Simulation summary

cubic gallium antimonide, complex formed by Be on the Ga site and Te on the Sb site, q = 0, C3v
functional: DFT (r2SCAN)
mean Be–Sb distance over 3 neighbors of the defect Be atom in a 64-site cell with one k-point: 2.482 Å
total magnetic moment (spin contribution): 0 Bohr magnetons